First-principles data

Ta2C (space group P-31m) by MACE-MPA-0 (machine-learned potential) => bulk modulus 296 GPa
HfNb3Al2C2 (space group P3m1) by PET-OMAD-S (machine-learned potential) => bulk modulus 152 GPa
B2SbAs (space group P-4m2) by DFT (PBEsol) => bulk modulus 120 GPa
Ti2AgCu (space group P4mm) by DFT (PBEsol) => bulk modulus 140 GPa
TiNb3 (space group Fm-3m) by DFT (PBE) => bulk modulus 153 GPa
ZrTi2N3 (space group Immm) by DFT (PBE) => bulk modulus 258 GPa
Li3Cl2Br (space group I4/mmm) by PET-OMat-S (machine-learned potential) => bulk modulus 29 GPa
CoTc3 (space group Pm-3m) by DFT (PBE) => bulk modulus 292 GPa
TiCrN2 (space group P4/mmm) by MACE-MPA-0 (machine-learned potential) => bulk modulus 210 GPa
Cs3KTl4O4 (space group P1) by DFT (PBEsol) => bulk modulus 20 GPa
cubic SrSnO3 by rigid-ion Morse (force field) => bulk modulus 155 GPa
Ti4C3N (space group Pm-3m) by AM05 => bulk modulus 276 GPa
ZrTa3C4 (space group Pm-3m) by DFT (PBEsol) => bulk modulus 318 GPa
Ca2SnP2Cl2 (space group Pm) by PET-OMat-S (machine-learned potential) => bulk modulus 32 GPa
WMo2Si6 (space group C222) by DFT (PBE) => bulk modulus 211 GPa
TiSiC2 (space group P3m1) by PET-OMat-S (machine-learned potential) => bulk modulus 175 GPa
TiNbC (space group P3m1) by SevenNet-l3i5 (machine-learned potential) (remark: doubtful: the cell is unstable against strain in DFT) => bulk modulus 131 GPa
CsSbO3 (space group Pm-3m) by r2SCAN meta-GGA => bulk modulus 133 GPa
MgCu2ZrC2 (space group P4/mmm) by DFT (PBE) => bulk modulus 138 GPa
GdY2Fe9 (space group R3m) by SevenNet-0 (machine-learned potential) => bulk modulus 89 GPa
Zn2CdHgS4 (space group P-42m) by Stillinger-Weber (force field) => bulk modulus 76 GPa
CdHgZn2Se3S (space group Pm) by MACE-MPA-0+D3(BJ) (machine-learned potential) => bulk modulus 55 GPa
Y2Sc3N5 (space group C2/m) by SevenNet-l3i5 (machine-learned potential) => bulk modulus 177 GPa
WMoSi4 (space group C2/m) by DFT (PBEsol) => bulk modulus 226 GPa
PdIr3Co6 (space group Pm) by SevenNet-0 (machine-learned potential) => bulk modulus 218 GPa
Na3AgLi4S4 (space group P-43m) by DFT (PBE) => bulk modulus 38 GPa
VAlSb (space group P3112) by PET-OMat-S (machine-learned potential) => bulk modulus 127 GPa
Ta2Nb2As4Sb3P (space group Cm) by PET-OMat-S (machine-learned potential) => bulk modulus 113 GPa
SrCa2La (space group P4/mmm) by PET-OMAD-S (machine-learned potential) => bulk modulus 18 GPa
Co2NiCu (space group Pmm2) by EAM (force field) => bulk modulus 165 GPa
FePt2Hg (space group P4/mmm) by SevenNet-0 (machine-learned potential) => bulk modulus 131 GPa
In2SeS (space group P-3m1) by PET-OMat-S+D3(BJ) (machine-learned potential) => bulk modulus 32 GPa